Computed values

When Mg7Se5Te2 in R3m is calculated with GGA-PBEsol, the reciprocal of the direction-averaged inverse hole effective mass is 0.510 m_0.